DFT (PBEsol) run on NbFeSr2O6 (#12) (remark: not the ground state) finished: min. optical phonon freq. at Γ (imag. as negative) = 36.50 cm⁻¹
DFT (PBEsol) run on MoNb2O8 (#35) finished: min. optical phonon freq. at Γ (imag. as negative) = -275.8 cm⁻¹, absorption edge at α = 10 μm⁻¹ = 2.661 eV, spectral reflectance at 589 nm = 24.98 %, 589 nm refractive index = 2.998, imaginary part of the refractive index at 589 nm = 0.025, 193 nm refractive index = 1.543
SevenNet-l3i5 (machine-learned potential) run on ZnUSr2O6 (#225) finished: min. optical phonon freq. at Γ (imag. as negative) = -161.1 cm⁻¹
MACE-MPA-0 (machine-learned potential) run on La2Ga2ZnCd (P-3m1) finished: min. optical phonon freq. at Γ (imag. as negative) = -71.48 cm⁻¹